Computed values

| crystal | space group | theory | conduction-band effective mass [m_0] |
|---|---|---|---|
| ordered Sn₀.₂Si₀.₈C | Imm2 | DFT (LDA) | 0.30 |